Simulation summary

formula & symmetry & case & functional & result \\
\hline
hexagonal Cl$_{3}$Y & P6$_{3}$/m & -2.4% uniaxial strain along [0001] & r2SCAN & mean strain normal to the load axis 1.958 % \\
Ni3Cu3Sn2 & Pm & - & WC & DOS within ~0.2 eV of E$_{F}$ 0.498 states/eV per atom \\